| Crystal | Case | Theory | Remark | ΔE$_{ads}$ (negative means binding) [eV] |
|---|---|---|---|---|
| CO$_{2}$ on clean MgO(100) | coverage 0.71 per nm², intact | r²SCAN+rVV10 | - | -0.80 |
| adsorbed MoOCl$_{4}$ on a fluorinated α-Al$_{2}$O$_{3}$ (0001) surface carrying 15.3 bridging F atoms per nm² | coverage 0.73 per nm², intact | RPA@PBEsol//r²SCAN+rVV10 | not checked against measurements | -0.31 |